First-principles data

## the gas-phase silylation SnCl4 + Si2H6 → Sn(SiH3)Cl3 + SiH3Cl
ωB97X-D3(BJ) results
entropy change from separated reactants to the transition state on the singlet potential energy surface at 298 K and 1 bar: -158.8 J/(mol K)
ΔZPVE from the separated reactants to the singlet TS: 7.0 kJ/mol

## the reaction CH3N(CH3)NH* → N(CH3)2* + NH* on N-terminated ε-TaN(10-11)
r2SCAN+rVV10//rev-vdW-DF2 results
remark: not checked against measurements
Δ_rE for separately adsorbed species: -2.53 eV

## solid Co(cod)(C5H5), molecular solid, P21/c, 4 f.u. per primitive cell
PBE0-D4//rev-vdW-DF2 results
remark: the same calculation in rev-vdW-DF2 missed its lab check on differences between like compounds; melting and decomposition are ignored; this method overstates metal-organics' vapor pressures, on average over tenfold; a very soft mode may overstate the entropy and pressure
log10(p_vap/Pa) at 25 °C: 1.2
log10(p_vap/Pa) at 50 °C: 2.4
log10(p_vap/Pa) at 100 °C: 4.2
log10(p_vap/Pa) at 150 °C: 5.5
temperature giving 1 Torr saturation vapor pressure over the solid: 318 K

## amorphous In-Sc oxide (In:Sc = 5:1)
DFT-r2SCAN results
remark: a learned potential made the glass; not checked against measurements
average Bader charge of In: 1.93 e
average Bader charge of Sc: 2.10 e
average Bader charge of O: -1.30 e

## free pair of neutral sulfur and tantalum atoms, lowest-lying state found, measured from the free-atom dissociation limit
scalar-relativistic PBE0 results
remark: not checked against measurements; lacks spin-orbit coupling, which matters here
potential energy of interaction with the atoms 1.5 Å apart: 8.731 eV
potential energy of interaction with the atoms 1.6 Å apart: 2.815 eV
potential energy of interaction with the atoms 1.8 Å apart: -3.425 eV
potential energy of interaction with the atoms 2 Å apart: -5.467 eV

## reaction NbO(NH2)(g) → NbO(g) + NH2(g)
ωB97M-V//ωB97X-D3(BJ) results
remark: not checked against measurements
dissociation energy at 0 K: 3.67 eV

## gaseous Hf(NH2)(NMe2)⁻, anion of: amido(dimethylamido)hafnium
ωB97M-V//ωB97X-D3(BJ) results
remark: more diffuse functions might bind the anion more
multiplicity of the electronic ground state: 2

## amorphous In-Ga-Zn oxide (In:Ga:Zn = 2:2:1), O atom (bonded to 3 Ga at 1.85 to 1.99 Å) (the lower in coupling of 2 such), defect-free, quenched sample 7
HSE06 on r2SCAN geometries results
remark: such values missed their lab check; a learned potential made the glass
¹⁷O quadrupolar coupling constant C_Q: 4.51 MHz